Computed values

1. low-density amorphous InGaZnO4 (5.24 g/cm³), O atom (bonded to 2 Ga and 1 Zn at 1.86 to 2.04 Å), pristine, quenched model 4: LAK on r2SCAN geometries (remark: such values missed their lab check; a learned potential made the glass) ¹⁷O NMR quadrupolar coupling parameter C_Q 5.78 MHz